When CH3I on Al-terminated ZrAl3(110) with the ZrAl₃-type (D0₂₃) structure is calculated with r²SCAN+rVV10//rev-vdW-DF2 (remark: the same calculation in rev-vdW-DF2 missed its lab check on binding energies), the G_ads (harmonic), 10 Pa, 200 °C is 0.57 eV, the G_ads (harmonic), 10 Pa, 300 °C is 0.78 eV and the G_ads (harmonic), 10 Pa, 400 °C is 0.99 eV. When the recoil ejection of HfCl from the surface of bare m-HfO2(-111) surface with HCl added (0.8 per nm²) (outward normal recoil on the HfCl moiety as a whole, bridging ligands shared with neighbours included, surface coordination 6 Hf-O/2 Cl-Hf, Hf 1.82 Å down from the highest atom, 1.31 nm² surface cell, 0 K) is calculated with r²SCAN molecular dynamics (remark: not checked against measurements; it passes close to another atom; a weaker kick sends it skimming sideways, and might free it in the end; the threshold for a recoil of one of its atoms alone could be quite different), the minimum recoil energy for the Hf to leave as HfClO2 is 22.5 eV. When an In atom (bonded to 6 O; to 5 O without the defect; 3.88 Å from the defect) at interstitial H (charge -1; as H on metal; nearest metals Zn at 1.7 Å, Zn at 1.7 Å, Zn at 2.5 Å, Zn at 2.7 Å and In at 3.0 Å) in amorphous In-Ga-Zn-O (In:Ga:Zn = 2:1:3) is calculated with r²SCAN (remark: such values missed their lab check, which had only other elements; a learned potential made the glass; usually not the lowest form at this charge; includes a lasting rearrangement of the glass; the sign means little, as η is near 1), the C_Q(¹¹⁵In) is -158 MHz and the ηQ is 0.98. When the aqueous cleavage of the Ge-Si bond of GeH(OH)2-SiH3 (a cluster model of SiGe) by acid hydrolysis with H3O⁺ (3 further explicit waters, etchant at 1 mol/L, an alternative to the lowest path found, direct path with no adduct) is calculated with ωB97M-V/C-PCM//B3LYP-D4 (remark: this method missed its lab check; probably too high, as the hydronium must stay beside the bond; ωB97M-V's barriers for Ge and SiGe are far above those from measured etch rates), the largest free energy barrier at 25 °C measured from the reactants or any preceding minimum is 215.6 kJ/mol. When diffusion of interstitial chlorine in titanium disilicide in Cmcm, no. 63 (Cl kicks out Si and takes its lattice site en route) is calculated with r²SCAN+rVV10 on rescaled r²SCAN geometries (remark: not checked against measurements; one hop wasn't confirmed by a DFT saddle, so a barrier may be higher; reaching this path from the most stable site may cost more), the diffusion barrier in the (010) plane without zero-point correction is 0.94 eV and the diffusion barrier in the (010) plane with r2SCAN zero-point correction is 0.90 eV. When a beryllium-for-gallium substitution adjacent to an aluminum-for-gallium substitution (Be_Ga–Al_Ga) in β-gallium oxide in C2/m, no. 12 (charge 0, spin 1/2, on the Ga site with 4 O at a mean 1.84 Å and the Ga site with 6 O at a mean 2.00 Å, about C1 symmetry, nucleus: Be with 3 O at 1.60 to 1.65 Å, part of the defect, 2.01 Å from the atom with the most spin) is calculated with HSE06, the spin-up minus spin-down p occupation in the atom's PAW sphere is -0.004 electrons. When an O atom (bonded to 1 Ga and 2 Zn; to 1 In, 1 Ga and 2 Zn without the defect; 2.71 Å from the defect) at interstitial H (charge -1; as H on metal; nearest metals In at 1.8 Å, Zn at 2.1 Å, Ga at 2.7 Å, Zn at 3.1 Å and Ga at 3.5 Å) in amorphous In-Ga-Zn-O (In:Ga:Zn = 3:2:1) is calculated with r²SCAN (remark: such values missed their lab check; a learned potential made the glass; usually not the lowest form at this charge), the ¹⁷O quadrupolar coupling constant C_Q is 4.77 MHz and the ηQ is 0.55. When a single adsorbed Pd atom on α-cristobalite SiO2(101) with 4.9 F per nm² of surface (prior to any reaction with the substrate) is calculated with rev-vdW-DF2 (remark: the same calculation in r2SCAN+rVV10 missed its lab check; an atom lies within the surface), the energy gain on adsorption of an isolated atom, E(slab) + E(free atom) − E(adatom/slab) is 0.60 eV. We ran rev-vdW-DF2 on the band of the in-plane vibration of H bonded to three Ru (the higher in wavenumber of 2 such; one mode per cell) at the reacting site before the step Me* + H* → CH4 (earlier: CH4 dissociates at a bond to H) on bare Ru(0001) (1.0 nm² cell) (remark: not checked against measurements) and found that its per-cell infrared absorption intensity for light polarized normal to the surface is 0.0 km/mol. We ran r²SCAN on r²SCAN+rVV10 geometries on an N atom (bonded to C and Mo) of intact adsorbed Mo(NtBu)2(NMe2)2 on bare Cu(111) surface (adsorbed at a surface density of 0.67 × 10¹⁴ per cm²) and found that its ground-state Bader charge of N is -1.11 e. We ran optB86b-vdW on a heterobilayer of PtSSe over ZrS2, stacked AbC BaC, with atomic planes Se, Pt, S from the bottom up in the upper layer (stacking notation starts at the bottom, capitals mark anions, common in-plane lattice imposed on the layers) (remark: not checked against measurements) and found that its ΔV (top vacuum − bottom vacuum) is -778.0 mV, its frequency of the shearing vibration between rigid layers is 12.8 1/cm and its rigid-layer compressional mode frequency is 31.4 1/cm. When an O vacancy with added 2 H (charge 0; 0.3 Å into the amorphous SiO2 from the interface; nearest its centre are H at 1.4 Å, O at 1.5 Å and O at 1.8 Å) in a stack of o-Hf0.5Zr0.5O2(100) on a-SiO2 is calculated with PBEsol on HSE06 geometries (remark: atoms' shifts narrowly missed their lab check; one small model of the interface; the alloy is an ordered stand-in; atoms move off their sites), the initial-state Si 2p BE with the defect minus that without it, for one atom 2.9 Å from the defect center is 0.06 eV, the initial-state Zr 3d BE with the defect minus that without it, for one atom 3.0 Å from the defect center is -0.04 eV, the defect-induced initial-state O 1s binding-energy shift for one atom 3.3 Å from the defect center (lower-valued of 2 site types at that distance) is 0.04 eV, the defect-induced chemical shift of the oxygen 1s binding energy (initial state, one atom, higher-valued of 2 environments at 3.3 Å from the defect centre) is 2.12 eV, the defect-induced initial-state O 1s binding-energy shift averaged over 2 atoms 3.4 Å from the defect center is 0.13 eV and the initial-state O 1s BE with the defect minus that without it, for one atom 3.8 Å from the defect center is 0.00 eV. When a Ga atom (neighbours O at 1.77, 1.83 and 1.88 Å; nearest metal In at 2.85 Å; 2.5 Å from the defect) at an O vacancy holding one H (charge 0; as H on metal; the missing O was bonded to 1 In, 1 Ga and 2 Zn; nearest metals Zn at 2.0 Å, Zn at 2.0 Å, Ga at 2.5 Å, In at 2.6 Å and Ga at 3.3 Å) in amorphous form of InGaZnO4 is calculated with LAK on r²SCAN geometries (remark: a learned potential made the glass; this form is never the stable one in HSE06), the s-projected atomic spin population (PAW sphere) is 0.022 electrons, the on-site p spin magnetisation within the PAW radius is 0.047 electrons and the l = 2 spin population in the atom's PAW augmentation sphere is 0.018 electrons. When interstitial fluorine (F_i) in B3 aluminum phosphide (defects of charge -1 at 1×10²⁰ cm⁻³, 300 K, single-mode relaxation time approximation, no scattering by free electrons or holes) is calculated with r²SCAN + T-matrix and Boltzmann transport (remark: this method missed its lab check on dopants that give free carriers; the defect's scattering is probably a little low; rough, as an atom is too loosely held to be harmonic), the phonon frequency at 50% cumulative lattice thermal conductivity is 2.8 THz and the phonon MFP Λ at κ_cum/κL = 50% is 100 nm. We ran HSE06 on a silicon-for-zirconium substitution adjacent to a hafnium-for-zirconium substitution (Si_Zr–Hf_Zr) in monoclinic zirconia in P21/c, no. 14 (charge -1, spin 1/2, about C1 symmetry, nucleus: O with 3 Zr at 2.08 to 2.14 Å, 2.84 Å from the atom with the most spin) and found that its ¹⁷O HFC principal value Aii (lowest in magnitude) is -34.9 MHz, its intermediate-magnitude principal value of the ¹⁷O hyperfine tensor is -35.0 MHz, its oxygen-17 hyperfine interaction tensor eigenvalue farthest from zero is -46.4 MHz and its core spin-polarisation contribution to A_iso(¹⁷O) is 2.32 MHz. We ran r²SCAN+rVV10//rev-vdW-DF2 on the reaction Ir(MeCp)(cod)* → Ir(cyclo[CCH2CH2CHCHCH2CH2CH])(MeCp)* + H* on Ir(111) precovered with 3.7 NH per nm² (1.61 nm² cell, cod: 1,5-cyclooctadiene) (remark: the same calculation in rev-vdW-DF2 missed its lab check on clean surfaces' barriers; the layer has a lower arrangement that the search missed; the search may have missed a lower arrangement of the layer; any barrier to entering the layer is left out) and found that its transition-state energy referenced to the vapor-phase reactant is -0.38 eV. We ran r²SCAN-D4/SMD//B3LYP-D4 on the aqueous cleavage of the Si-O bond of Si(SiH3)3-OH (a cluster model of silicon) by water (3 further explicit waters, in pure water, a second alternative to the lowest path found, associative path) (remark: this method missed its lab check) and found that its largest free energy barrier at 25 °C measured from the reactants or any preceding minimum is 93.2 kJ/mol. We ran r²SCAN+rVV10 on polar Pca2₁ HfO2 with cation-site fractions of 3.12% Sr and 6.25% Ta (zero stress, one Hf29Ta2SrO64 SQS supercell, coherent switching, oxygen moving across the cation planes, Pbcm pathway) and found that its mean anion displacement relative to the cations is 0.690 Å and its average effective charge carried by an anion during switching is -2.04 e. We ran LDA on the polar Pca2₁ phase of Hf0.75Zr0.25O2 with 6.25 cat.% Ge (fully relaxed, single Hf23Zr7Ge2O64 SQS) and found that its orientationally averaged static dielectric constant, clamped cell is 22.9, its ε11^S (static, a = long axis) is 19.2, its constant-strain static dielectric constant, b-axis component is 25.3 and its εc at fixed strain (static, polar axis) is 24.1. We ran r²SCAN+rVV10 + harmonic transition-state theory on rescaled rev-vdW-DF2 geometries and vibrations on P penetration into hexagonal MoSi2 through its Si-terminated (10-11) surface (P coverage 1.4 atoms/nm², from the most stable surface site to the most stable subsurface site up to 2.15 Å deep) (remark: not checked against measurements; the saddle leads to a state with a displaced host atom) and found that its log₁₀ k (T = 200 °C, k in s⁻¹) is -39.1, its log₁₀ k (T = 300 °C, k in s⁻¹) is -30.1 and its log₁₀ k (T = 400 °C, k in s⁻¹) is -23.8. We ran optB88-vdW on rev-vdW-DF2 geometries on an ordered monolayer of the thiol C7H8S (R-SH → RS* + ½ H2, R = benzyl) on clean rhodium (111) surface (packing density 4.02 molecules/nm², 2 per supercell) (remark: not checked against measurements) and found that its energy of reaction per attached molecule starting from the unfunctionalised substrate and the gas (negative if downhill) is -2.48 eV. When Pb on Al's site in luzonite Ga3AlAs4 in P-43m (an ordered alloy) is calculated with HSE06, the nearest-neighbour Pb–As distance, charge state +1 is 2.64 Å and the Δr(Pb) from the lattice site, q = +1 is 0.01 Å. We ran optB88-vdW on rev-vdW-DF2 geometries on an ordered monolayer of the phosphonic acid C6H7O3P (R-PO(OH)2 → RPO3H* + H*, R = phenyl, H* on a surface anion) on pristine (0001) surface of hexagonal La2O3 (packing density 2.99 molecules/nm², 2 per supercell) (remark: this kind of calculation missed its lab check; such changes were mostly too negative; protons moved, so the layer isn't quite the equation's product; includes a rearrangement of the surface) and found that its work function change upon coating (vacuum level shift, no band bending) is -0.63 eV. We ran HSE06 on a chromium-for-gallium substitution (Cr_Ga) in ordered Ga0.5Al0.5Sb in P-4m2, no. 115 (ordered phase of the alloy) (remark: this method missed its lab check) and found that its highest stable charge state is 0.00 e.